First-principles data

CsH2AsO4 (Fdd2); r2SCAN; mass per unit volume 3.55 g/cm³; formation energy ΔEcp relative to the most competing phases -29 meV per atom; cohesive energy 3.92 eV per atom [lab value: CsH2AsO4 (I-42d): density 3.53 g/cm³ (single crystal)]
Tl2PdF6 (thallium palladium fluoride) (P-3m1); r2SCAN; mass per unit volume 7.30 g/cm³; formation energy ΔEcp relative to the most competing phases 11 meV per atom; cohesive energy 3.32 eV per atom